1. iridium(III) sulfide (Ir₂S₃) (Pbcn, orthorhombic), (001)-oriented surface, top layer a half-occupied layer of S, then S and Ir, from the bulk band edges: DFT (r2SCAN) ionization potential (IP) 6.03 eV
2. HfSnO₄(100) surface (Cmmm, orthorhombic), top layer O, then HfSnO₂, from the bulk band edges: DFT (r2SCAN) ionization potential (IP) 7.83 eV
3. SrAl2O(BO3)2 (R-3c), (01-18) surface, ending in O over Al, from the bulk band edges: DFT (r2SCAN) ionization potential (IP) 7.47 eV
4. Ba₂SiSe₄(001) surface (P2₁/m, monoclinic), top layer Ba, then Se, from the bulk band edges: hybrid DFT (HSE06) ionization potential (IP) 4.67 eV
5. SrAl2O4 (C2), (100) surface, ending in Al2O2 over O, from the bulk band edges: DFT (r2SCAN) ionization potential (IP) 7.28 eV
6. Mn₃SiO₄F₂(210) surface (Pnma, orthorhombic), top layer Mn, then F (out of OF), O (out of OF) and MnSiO₂, from the bulk band edges: hybrid DFT (HSE06) ionization potential (IP) 5.73 eV
7. alpha-SrSiO3 (C2/c), (10-1) surface, ending in O over Sr, from the bulk band edges: DFT (r2SCAN) ionization potential (IP) 7.20 eV
8. calcite-type iron borate(10-11) surface, top layer a half-occupied layer of Fe, then O, from the bulk band edges: r2SCAN+U ionization potential (IP) 8.03 eV
9. MgSiAsP(010) surface (Cc, monoclinic), top layer As, then Mg, from the bulk band edges: hybrid DFT (HSE06) ionization potential (IP) 5.65 eV
10. C₈H₆Br₂CdN₄(110) surface (Cmcm, orthorhombic), top layer 2 Br (out of CNBr₂), then Cd, from the bulk band edges: r2SCAN+rVV10 ionization potential (IP) 7.68 eV
11. Sr₂GeF₈(20-1) surface (C2/m, monoclinic), top layer F, then F and Sr, from the bulk band edges: hybrid DFT (HSE06) ionization potential (IP) 10.75 eV
12. Cs₂KMn₃F₁₂(001) surface (C2/c, monoclinic), top layer a half-occupied layer of K, then Cs, from the bulk band edges: r2SCAN+U ionization potential (IP) 5.17 eV